Calculated properties

Sb2Te3 (Fdd2, #43) / r²SCAN+rVV10 / absorptance averaged over the solar spectrum in the opaque limit: 37 % / T_lum (film thickness 10 nm): 13 % / hyperbolic bandwidth: 0.00 eV / mean interband ε″ (800–2500 nm): 40
ZnNa2Ge (Cmcm, #63) / r2SCAN meta-GGA / absorptance averaged over the solar spectrum in the opaque limit: 55 % / T_lum (film thickness 10 nm): 17 % / hyperbolic bandwidth: 0.00 eV / mean interband ε″ (800–2500 nm): 4.1